Simulation summary

PBE predicts that Ru₂PAs [Pmc2₁] has a lowest zone-centre optic mode frequency (negative when imaginary) of 94.65 1/cm. PET-OMat-S (machine-learned potential) predicts that Pt₂SSeTe₂ [P3m1] has a lowest zone-centre optic mode frequency (negative when imaginary) of 35.18 1/cm. PET-OMat-S (machine-learned potential) gives Al₂NP [R3m] a lowest zone-centre optic mode frequency (negative when imaginary) of 156.6 1/cm. PBE gives MgZn₂S₂Se [I-4m2] a lowest zone-centre optic mode frequency (negative when imaginary) of 65.04 1/cm. PBE gives In5P4As [R3m] a lowest zone-centre optic mode frequency (negative when imaginary) of 34.82 1/cm. PET-OMat-S (machine-learned potential) gives Al2PAs [R3m] a lowest zone-centre optic mode frequency (negative when imaginary) of 86.50 1/cm. MACE-MPA-0 (machine-learned potential) gives AgFeAs [P4/nmm] a lowest zone-centre optic mode frequency (negative when imaginary) of 68.10 1/cm. PET-OMat-S (machine-learned potential) predicts that YPb2VO6 [Amm2] has a lowest zone-centre optic mode frequency (negative when imaginary) of 46.36 1/cm.